DFT results

* trigonal LaGdO₂S (space group P3m1), under uniaxial strain of +3% in the [11-20] direction: MACE-MPA-0 (machine-learned potential) E_strain 6.123 meV per atom, uniaxial tensile stress (negative in compression) 3.482 GPa